{"formula": "manganese aluminum (MnAl)", "sg": "C2/m", "xc": "r²SCAN", "E_f [eV per atom]": -0.30, "experiment": "MnAl (phase not stated): formation enthalpy = -43.4 kJ/mol"}
{"formula": "In5O5(OH)Cl4", "sg": "P21/m", "case": "start: HSE06", "xc": "G₀W₀@HSE06 (with r²SCAN's spin-orbit coupling added)", "lowest direct QP gap from one-shot GW on HSE06 with spin-orbit interaction included [eV]": 3.25, "excess of the smallest direct quasiparticle bandgap over the fundamental one in one-shot GW from HSE06, with spin–orbit interaction [eV]": 0.26}
{"formula": "Ra2Ba2O7", "sg": "P2/m", "xc": "r²SCAN+rVV10", "magnetic moment per atom [μB/atom]": 0.00}
{"formula": "ordered Ge0.6875Si0.3125O2", "sg": "Cmmm", "xc": "r²SCAN", "hole polaron level depth (ε_pol − E_VBM) [eV]": 0.79, "hole self-trapping energy [eV]": 0.20}
{"formula": "Zr3Cu2Ce16O40", "sg": "I4/m", "xc": "r²SCAN", "ρ [g/cm³]": 6.94, "energy relative to competing phases [meV per atom]": 50, "cohesive energy per atom [eV per atom]": 6.79}
{"formula": "Sc4AsS4", "sg": "I4/m", "xc": "r²SCAN+rVV10", "elongation ratio of the Wulff shape": 1, "flatness of the Wulff construction": 1.29, "proportion of the equilibrium particle surface occupied by the dominant facet type [%]": 56, "average surface energy of the equilibrium crystal shape [J m⁻²]": 0.79, "nanoparticle formation energy (size 5 nm) [eV per atom]": -1.889, "degree of sphericity of the equilibrium crystal habit": 0.84}
{"formula": "Zn2Ag2Lu3", "sg": "I4/mmm", "xc": "r²SCAN", "ρ [g/cm³]": 10.12, "energy relative to competing phases [meV per atom]": 12, "cohesive energy per atom [eV per atom]": 3.44, "electronic density of states at the Fermi level N(EF) [per eV per atom]": 0.59}
{"formula": "Rb2ClF·2H2O", "sg": "Pmm2", "xc": "r²SCAN", "mean atomic volume [Å³/atom]": 17.5}
{"formula": "Ge2SiO6 (110) surface", "sg": "P42/mnm", "xc": "r²SCAN", "surface energy per unit area [J m⁻²]": 1.20}
{"formula": "V2Ta2La3SrO12", "sg": "P1", "xc": "r²SCAN", "E_f [eV per atom]": -3.25}
{"formula": "Pa2Yb2O7", "sg": "Fd-3m", "xc": "r²SCAN", "mean atomic volume [Å³/atom]": 14.5}
{"formula": "Co6Hf4Sc3", "sg": "P4/m", "xc": "r²SCAN", "shear modulus G [GPa]": 66, "modulus of elasticity [GPa]": 168}
{"formula": "InZn4AsSe4", "sg": "P1", "case": "copper substitutional on zinc (CuZn)", "xc": "the study of a defect (r²SCAN+rVV10, against HSE06's band edges, with one trapped carrier's self-interaction removed)", "defect formation energy E_f (EF at midgap, most favorable chemical potentials) [eV]": 0.42}
{"formula": "Re2MoB", "sg": "Cmcm", "xc": "r²SCAN", "ρ [g/cm³]": 15.86, "energy relative to competing phases [meV per atom]": -16, "cohesive energy per atom [eV per atom]": 7.01, "electronic density of states at the Fermi level N(EF) [per eV per atom]": 0.43}
{"formula": "Gd6Y6Al16Si3O48", "sg": "R3", "xc": "HSE06", "computed smallest direct gap [eV]": 5.41}
{"formula": "AlGeAsO6", "sg": "P312", "xc": "r²SCAN+rVV10", "E_f [eV per atom]": -2.06}
{"formula": "BaLa47Ni15C", "sg": "Cm", "xc": "r²SCAN", "remark": "the magnetic order is undecided", "magnetic moment per atom [μB/atom]": 0.02}
{"formula": "Li2GaAlO4", "sg": "P2/m", "xc": "G0W0 with spin-orbit coupling", "computed bandgap energy [eV]": 8.08}
{"formula": "Tc4ZrGe2", "sg": "P42/mnm", "xc": "r²SCAN", "shear modulus G [GPa]": 65, "modulus of elasticity [GPa]": 178}
{"formula": "B20 CoGe", "sg": "P213", "case": "(110) surface", "xc": "r²SCAN", "H2 adsorption energy ΔE_ads in the molecular state from r2SCAN [eV]": -0.13}
{"formula": "BaSr3Te2Se2", "sg": "P4/nmm", "case": "(112) surface", "xc": "r²SCAN", "surface energy per unit area [J m⁻²]": 0.42}
{"formula": "Bi2Sn2Se5", "sg": "P21/m", "xc": "HSE06", "computed smallest direct gap [eV]": 1.00}
{"formula": "GaKPo2", "sg": "I4/mcm", "xc": "r²SCAN", "ρ [g/cm³]": 6.25, "energy relative to competing phases [meV per atom]": -43, "cohesive energy per atom [eV per atom]": 2.67}
{"formula": "In2NiCe", "sg": "Cmcm", "xc": "r²SCAN", "compression modulus [GPa]": 71}